Computed values

GaTaO4 (Pbcn) by DFT-r2SCAN → CBM effective mass 0.87 m_e